formula	system	theory	remark	result
uncovered amorphous HfO2 surface	recoil ejection of O from the surface, PKA: O with 3 O–Hf bonds to the surface, depth from topmost atom: 1.21 Å, direction: outward normal, cell: 1.19 nm², temperature: 0 K	RPBE on r2SCAN geometries	not checked against measurements; a learned potential made the glass	energy cost of removing a neutral oxygen atom with all atomic positions fixed 9.01 eV
(2×1)-reconstructed silicon (100) surface with one hydrogen atom bonded to each dimer atom	recoil ejection of H from the surface, H on top of the slab with 1 H-Si bond to the surface, kicked 50° off the outward normal along a random unobstructed azimuth, 1.18 nm² lateral cell, 0 K	PBEsol on r2SCAN geometries	the same calculation in r2SCAN missed its lab check on differences between elements' cohesive energies	energy cost of removing a neutral hydrogen atom with all atomic positions fixed 3.51 eV
(111)-oriented aluminum with 1.2 × 10¹⁴ bromine atoms/cm² added to its bare surface	recoil ejection of AlBr from the surface, 0.83 nm² cell, 0 K, initial velocity along the outward normal given to the whole AlBr unit, which is anchored by 6 Al-Al bonds and whose Al sits 2.37 Å below the top atom	r²SCAN	this method missed its lab check on differences between elements' cohesive energies	neutral AlBr removal energy at frozen geometry 2.49 eV
bare α-Al2O3(1-102)	recoil ejection of O from the surface, kick along the outward normal to the O atom, which has 4 O-Al bonds to the surface and lies 0.92 Å below the highest atom, 1.22 nm² cell at 0 K	r2SCAN+rVV10 on r2SCAN geometries	not checked against measurements	energy cost of removing a neutral oxygen atom with all atomic positions fixed 10.18 eV
monolayer of MoS2, then modified (S replaced by 2 O: 2.9 per nm²)	recoil ejection of SO2 from the surface, kick along the outward normal to the group SO2 as a whole with ligands that it shared with its neighbours, which has 1 S-O and 1 O-Mo bonds to the surface and whose S lies 0.87 Å below the highest atom, 1.40 nm² cell at 0 K	PBEsol on r2SCAN geometries	not checked against measurements	neutral SO2 removal energy at frozen geometry 3.06 eV
Si0.5Ge0.5(100)-(2×1), with one H on each dimer atom, then modified (added HCl: 3.3 per nm²)	recoil ejection of H from the surface, kick along the outward normal to the H atom, which has 1 H-Ge bond to the surface and lies 2.10 Å below the highest atom, 1.22 nm² cell at 0 K	r²SCAN	not checked against measurements	energy cost of removing a neutral hydrogen atom with all atomic positions fixed 3.18 eV
p(2×2)-reconstructed Ge(100) slab (initially adsorbate-free, tilted dimers) with HF added at an areal density of 1.6 nm⁻²	recoil ejection of H from the surface, PKA: H with 1 H–Ge bond to the surface, depth from topmost atom: 0.15 Å, direction: outward normal, cell: 1.28 nm², temperature: 0 K	r2SCAN+rVV10 on r2SCAN geometries	the same calculation in r2SCAN missed its lab check on differences between elements' cohesive energies	energy cost of removing a neutral hydrogen atom with all atomic positions fixed 3.15 eV
(100)-oriented molybdenum with 15.2 × 10¹⁴ nitrogen atoms/cm² added to its bare surface	recoil ejection of N from the surface, topmost N, bonded to 3 Mo atoms of the slab, initial velocity along the outward normal, 0.79 nm² supercell, T = 0 K	r2SCAN+rVV10 on r2SCAN geometries	the same calculation in r2SCAN missed its lab check on differences between elements' cohesive energies	energy cost of removing a neutral nitrogen atom with all atomic positions fixed 7.90 eV
α-cristobalite SiO2(101) with 2.4 OSiMe3 and 2.4 OH per nm²	recoil ejection of Si(CH3)3 from the surface, kick along the outward normal to the group Si(CH3)3 as a whole, which has 1 Si-O bond to the surface and whose Si lies 2.25 Å below the highest atom, 1.63 nm² cell at 0 K	RPBE on r2SCAN geometries	not checked against measurements	neutral Si(CH3)3 removal energy at frozen geometry 4.99 eV